DFT results

At the GGA-PBE level, the (11-20) facet of hexagonal PdNi in P-6m2 (t_film = 4.1 Å) shows a work function Φ of 4.67 eV. According to SevenNet-0 (machine-learned potential), Ta substituting for Sn in SnGeO4 in P-421m (1 in 4) has a substitution energy E_sub of -3.20 eV.